Computed values

We ran r²SCAN on CaAg2Se4 [I4_1/a] and found that its lattice constant a is 7.485 Å, its lattice constant c is 12.32 Å, its density is 5.503 g/cm³, its mean distance to the nearest neighbour is 2.580 Å and its mean distance from Ca to its 8 nearest neighbours is 3.059 Å.